Computed values

Calculations on PrPt3B in P4mm with DFT (r2SCAN) yield a crystallographic density D_x of 14.75 g/cm3, an energy above the convex hull of competing phases of -31 meV atom⁻¹ and a density of states at the Fermi energy of 0.12 per eV per atom.